First-principles data

[PET-OMat-S (machine-learned potential)] Al₇P₄As₃ (Cm, #8), V_Al⁰ (site 1 of 7), 42-atom cell, from the pure elements: defect formation enthalpy ΔH_f = 4.63 eV
[r²SCAN] Chevrel-phase Mo₆BiSe₈, V_Mo⁰, 30-atom cell, from the pure elements: defect formation enthalpy ΔH_f = 2.05 eV
[r²SCAN] Ti₄C₃Bi (R3̄m, #166), V_Ti⁰ (6-fold site), 32-atom cell, from the pure elements: defect formation enthalpy ΔH_f = 6.69 eV
[DFT-LDA] BaBiSe₃ (P1̄, #2), V_Se⁰ (4-fold site), 30-atom cell, from the pure elements (remark: doubtful: it includes the strain energy of another functional's geometry): defect formation enthalpy ΔH_f = 0.75 eV
[MACE-MPA-0 (machine-learned potential)] PdCu₃ (P6₃/mmc, #194), V_Cu⁰, 24-atom cell, Pd-rich: defect formation enthalpy ΔH_f = 0.99 eV
[GGA-PBEsol] Nb₅W₄Al (P4/mmm, #123), Al_W⁰ (14-fold site), 40-atom cell, from the pure elements: defect formation enthalpy ΔH_f = 0.12 eV
[r2SCAN+D3(BJ)-ATM] YAlSn₂ (P4/mmm, #123), Alᵢ⁰, 32-atom cell, from the pure elements (remark: doubtful): defect formation enthalpy ΔH_f = 1.40 eV
[SevenNet-0+D3(BJ) (machine-learned potential)] SrAl₂As₂ (P6₃/mmc, #194), Srᵢ⁰, 40-atom cell, from the pure elements: defect formation enthalpy ΔH_f = -0.89 eV
[optB88-vdW] Ca3Mg8La (R3m), neutral Ca interstitial, 48-atom cell, from the pure elements (remark: doubtful: it includes the strain energy of another functional's geometry): defect formation enthalpy ΔH_f = 2.41 eV
[mBEEF] La₂ScPt₃Si₄ (P4̄m2, #115), Sc_Pt⁰ (5-fold site), 30-atom cell, from the pure elements (remark: doubtful: it includes the strain energy of another functional's geometry): defect formation enthalpy ΔH_f = 2.99 eV
[HSE] Fe₂RhAu (P4/mmm, #123), Fe_Rh⁰, 32-atom cell, from the pure elements (remark: doubtful: it includes the strain energy of another functional's geometry): defect formation enthalpy ΔH_f = 0.80 eV
[HSE] YSeF (P4/nmm, #129), V_Se⁰, 24-atom cell, from the pure elements (remark: doubtful: it includes the strain energy of another functional's geometry): defect formation enthalpy ΔH_f = 4.39 eV
[HSE] MgYAgCu (F-43m), neutral Ag vacancy, 32-atom cell, from the pure elements (remark: doubtful: it includes the strain energy of another functional's geometry): defect formation enthalpy ΔH_f = 0.59 eV
[PET-OMat-S (machine-learned potential)] Ca₂Pd₃AgAs₄ (P4̄m2, #115), As_Ca⁰, 40-atom cell, from the pure elements: defect formation enthalpy ΔH_f = 3.67 eV
[r²SCAN] Mg7CuO8 (P4/mmm), neutral Mg-on-Cu antisite, 64-atom cell, from the pure elements: defect formation enthalpy ΔH_f = -4.46 eV
[r²SCAN] Bi₂O₂BrI, V_Bi⁰ (site 1 of 2) in a sheet, 24-atom cell, from the pure elements (remark: doubtful): defect formation enthalpy ΔH_f = 5.71 eV